DFT results

We ran r²SCAN+rVV10 with HSE06 band edges on a V_P center in Bi₂Ca₆AsP in P2₁/c and found that its number of unpaired electrons in the +2 charge state is 1 and its number of unpaired electrons in the +1 charge state is 0.00.